AlB2-type CaSi2 in P6/mmm
functional: r²SCAN
visible light transmittance of a 10 nm film: 62 %
hyperbolic window width: 0.00 eV
mean imaginary part of the interband dielectric function from 800 to 2500 nm: 33

YWN3 in Pmc21
functional: r²SCAN
elastic tensor component C44: 74.0 GPa
elastic tensor component C55: 91.3 GPa
elastic tensor component C66: 108 GPa